DFT results

(010) Ca3YHf2As6 surface (#12), 11.9 Å film; r²SCAN; surface energy per unit area 1.15 J/m^2
(110) Hf2NiC surface (#63), 16.4 Å film; HSE06 (remark: doubtful: it includes the strain energy of another functional's geometry); surface energy per unit area 2.71 J/m^2
TbH2O2Cl (P21/m), (010) surface, 3.6 Å film; HSE06 (remark: not the ground state; doubtful: it includes the strain energy of another functional's geometry); surface energy per unit area 0.14 J/m^2
(100) YCoSn surface (#62), 7.2 Å film; r2SCAN+rVV10; surface energy per unit area 1.64 J/m^2
Tl2Cu2ZrS4 (C2/m), (010) surface, 7.4 Å film; vdW-DF3-opt2 (remark: doubtful: it includes the strain energy of another functional's geometry); surface energy per unit area 0.58 J/m^2
(11-20) Cs2AgAuTe2 surface (#187), 7.1 Å film; r²SCAN; surface energy per unit area 0.20 J/m^2
(11-20) YIr2O6 surface (#162), 5.2 Å film; LDA (remark: not the ground state; doubtful: it includes the strain energy of another functional's geometry); surface energy per unit area 1.72 J/m^2
SrMgLaIn (F-43m), (110) surface, 14.0 Å film; r²SCAN; surface energy per unit area 0.65 J/m^2